crystal & symmetry & functional & result \\
\hline
pyrite-type CuS2 & - & r2SCAN+rVV10 & size of the S NMR quadrupolar coupling CQ 29.8 MHz; highest S NQR frequency 14.9 MHz \\
Li2Pt(OH)6 & P-3 & r2SCAN+rVV10 & size of the O NMR quadrupolar coupling CQ 7.85 MHz; highest O NQR frequency 2.15 MHz; Vzz(H) 3.68 ×10²¹ V/m²; H quadrupolar asymmetry parameter ηQ 0.08; size of the H NMR quadrupolar coupling CQ 0.254 MHz; highest H NQR frequency 0.196 MHz \\
h-BN & P63/mmc & r2SCAN+rVV10 & size of the N NMR quadrupolar coupling CQ 0.146 MHz; highest N NQR frequency 0.110 MHz \\
KBiCl4 & C2/c & r2SCAN+rVV10 & size of the Bi NMR quadrupolar coupling CQ 76.4 MHz; highest Bi NQR frequency 12.4 MHz \\